Simulation summary

lithium silver tungsten oxide LiAgWO$_{4}$ (I-4, No. 82) | MACE-MPA-0 (machine-learned potential) | min. optical phonon freq. at Γ (imag. as negative) 47.22 cm-1
Cu$_{3}$GeO$_{4}$ (I-42m, No. 121) | SevenNet-0 (machine-learned potential) | min. optical phonon freq. at Γ (imag. as negative) -30.55 cm-1
Pd4CuAu (C2/m) | PET-OMAD-S (machine-learned potential) | min. optical phonon freq. at Γ (imag. as negative) 103.8 cm-1
C$_{6}$H$_{10}$O$_{3}$ (P3$_{2}$, No. 145), P = 4 GPa | r²SCAN+D3(BJ) | min. optical phonon freq. at Γ (imag. as negative) 49.33 cm-1